r2SCAN run on diffusion of Pt along the fcc Cu Σ5 (210)[001] symmetric tilt GB (remark: this method missed its lab check) finished: E_seg relative to the most stable bulk Cu site (negative = bound) = -0.35 eV